Simulation summary

With hybrid DFT (HSE06), we obtain for Al2BAs3(100) surface in I-4m2 (5.6 Å film) a calculated band gap of 0.0 eV. With hybrid DFT (HSE06), we obtain for the (10-10) surface of LaY2In6 in P6/mmm (7.4 Å film) a calculated band gap of 0.0 eV. Calculations on GdFe5 in P6/mmm with PBEsol+DMFT yield a largest lasting moment of a d shell in the paramagnet of 1.430 μB and a largest instantaneous moment of a d shell of 2.176 μB. Calculations on a Se_Te center (3-fold site) in AgTe3I in Pmna (1 in 24) with r2SCAN+D3(BJ) yield a calculated widest gap near the Fermi level of 1.197 eV and a calculated gap between filled and empty levels of 1.197 eV. Calculations on an Al_Zn center (site 3 of 4) in MgZn2O3 in Amm2 (1 in 8) with vdW-DF (remark: doubtful: it includes the strain energy of another functional's geometry) yield a substitution energy of -2.0 eV. With DFT (LDA), we obtain for an As_Si center in ZrCoSi in P4/nmm (1 in 8) a density of states within about 0.4 eV of the Fermi level of 0.716 states/eV per atom. With DFT (PBEsol), we obtain for BaAu(100) surface in Pnma (4.1 Å film) a work function of 2.0 eV. With DFT (LDA), we obtain for SrCaGa4O8 in Imm2 a calculated widest gap near the Fermi level of 2.997 eV and a calculated gap between filled and empty levels of 2.997 eV. Calculations on Zr3O in P6322 with BEEF-vdW yield a density of states within about 0.2 eV of the Fermi level of 0.714 states/eV per atom. With hybrid DFT (HSE06), we obtain for Pb5SSe2Te2(010) surface in C2/m (8.8 Å film) a calculated smallest direct gap of 1.683 eV. With hybrid DFT (HSE06), we obtain for CaO(10-10) surface in P63/mmc (10.3 Å film) a mean distance to the nearest neighbour of 2.263 Å, a distance between the film's outermost nuclei of 7.893 Å and a shortest distance between two atoms of 2.250 Å. With hybrid DFT (HSE06), we obtain for a neutral P-on-Ga antisite (site 3 of 3) in Ga3Al2N4P in Cm (30-atom cell) a mean outward shift of the defect site's first shell of neighbours of 0.106 Å and a largest shift of a host atom of 0.423 Å. With MEAM (force field), we obtain for the (101) surface of VPt in P4/mmm (15.4 Å film) a surface energy of 2.3 J/m². With Hartree-Fock, we obtain for a neutral V_Sb center (next to 1 Al and 3 In) in In6AlP5Sb2 in R3m (42-atom cell) (remark: doubtful) a net spin moment of the cell of 1 μB. Calculations on NbPt2Se3Te3 in Cm with vdW-DF2 (remark: doubtful: it includes the strain energy of another functional's geometry) yield a formation energy of -0.2 eV per atom. Calculations on a neutral V_Au center in YAuGa6 in P4/mmm (32-atom cell) with AM05 yield a density of states within about 0.4 eV of the Fermi level of 0.283 states/eV per atom. With DFT (LDA), we obtain for Rh8In in I4/mmm a density of states within about 0.2 eV of the Fermi level of 1.559 states/eV per atom. Calculations on a neutral Te_Co center in Sc5Co2Te in Fmmm (32-atom cell) with DFT (PBEsol) yield a density of states within about 0.4 eV of the Fermi level of 0.961 states/eV per atom. With hybrid DFT (HSE06), we obtain for the (110) surface of Ta3W4Cr in P4/mmm (11.1 Å film) a density of states within about 0.2 eV of the Fermi level of 0.561 states/eV per atom. Calculations on a Ti_Zr center (site 2 of 2) in Zr2Nb2WC5 in Cm (1 in 6) with hybrid DFT (HSE06) yield a density of states within about 0.4 eV of the Fermi level of 0.243 states/eV per atom. Calculations on a Nb_Mo center (site 6 of 7) in Ti3Mo13 in Amm2 (1 in 26) with SevenNet-l3i5 (machine-learned potential) yield a substitution energy of -0.2 eV. Calculations on GeSi2(101) surface in I41/amd (15.2 Å film, hydrogen-capped) with HSE12s yield an electron affinity of 3.4 eV. With DFT (PBEsol), we obtain for Mg3RhAg2(10-10) surface in P-3m1 (11.8 Å film) a surface energy of 1.4 J/m². With hybrid DFT (HSE06), we obtain for the (11-20) surface of Mg2InN in R-3m (8.0 Å film) (remark: doubtful: it includes the strain energy of another functional's geometry) a surface energy of 1.2 J/m².